Calculated properties

## RhBr(CO)3 → RhBr(CO)2 + CO (gas phase)
CCSD(T)//ωB97X-D3(BJ) results
remark: not checked against measurements
ΔE_diss(0 K): 1.37 eV

## vacancy-compensated Ga-doped Pca2₁ Hf0.5Zr0.5O2, Ga on 6.25% of cation sites and vacancies on 1.56% of O sites, clamped to the polar phase's (111) plane at 0% biaxial strain, in its own lowest orientation, one quasi-random Hf15Zr15Ga2O63 cell
r²SCAN results
remark: not checked against measurements
energy relative to the polar orthorhombic Pca2_1 film: 0.0 meV per formula unit

## clean amorphous InGaZnO4 surface, surface Zn atom (bonded to 3 O, and to O of the adsorbate; 1.8 Å below the adsorbate-free surface's top heavy atom) beside intact adsorbed Mo(CO)6, coverage 0.86 per nm²
r²SCAN ΔSCF on r²SCAN+rVV10 geometries results
remark: its lab check passed, but had no case like this; one small patch, and a learned potential made the glass; its calibration, in a metal, may not carry over
Zn 2p3/2 XPS binding energy referred to the vacuum level of the surface before adsorption and calibrated to a single measured peak: 1027.77 eV

## Ti atom occupying an Ta site in amorphous Ta4N, mean over sites
r²SCAN results
remark: not checked against measurements; a learned potential made the glass
substitution energy relative to bulk Ti and bulk Ta: -0.57 eV